First-principles data

We ran r2SCAN+D3(BJ) on ReW2TaS8 (Cm, No. 8) (+2% uniaxial strain along [001]) and found that its atomic volume is 18.2 Å3/atom. We ran PET-OMat-S (machine-learned potential) on CdIn2Zr5 (I4/mmm, No. 139) and found that its elastic stiffness coefficient c44 is 62.25 GPa, its VRH Poisson's ratio is 0.303, its longitudinal wave velocity of the polycrystalline aggregate is 4.447 km s⁻¹, its transverse elastic wave velocity in the polycrystal is 2.364 km s⁻¹ and its Debye characteristic temperature from elastic data is 279.3 K.